Crystal  System  Theory  Remark  Apparent activation barrier, referenced to the gas-phase reactant [eV]
the reaction CH3OH* → CH3O* + H* on Mo(321) precovered with 3.0 (CH3)3CN per nm²  1.67 nm² cell  r2SCAN+rVV10//rev-vdW-DF2  the same calculation in rev-vdW-DF2 missed its lab check on clean surfaces' barriers; the layer has a lower arrangement that the search missed; the search may have missed a lower arrangement of the layer; any barrier to entering the layer is left out  -0.68
reaction Ru(dmpd)2* → Ru(CH3C(CH2)CHC(CH2)CH2)(dmpd)* + H* on Ru(10-15) precovered with 5.9 O per nm²  1.69 nm² cell, dmpd: 2,4-dimethylpentadienyl  RPBE//rev-vdW-DF2  the layer rearranges into a higher form than its reference, and a lower one may exist; the search may have missed a lower arrangement of the layer  1.54